First-principles data

Task: estimate the LAK on r2SCAN geometries result for an O atom (bonded to 3 In and 1 Ga; 3.34 Å from the defect) at interstitial H (charge +1; as a hydroxyl; nearest metals Ga at 2.3 Å, In at 2.7 Å, In at 2.8 Å, Ga at 2.8 Å and In at 3.0 Å) in amorphous InGaZnO4 (remark: such values missed their lab check; a learned potential made the glass).
Answer: ¹⁷O quadrupolar coupling constant C_Q 2.35 MHz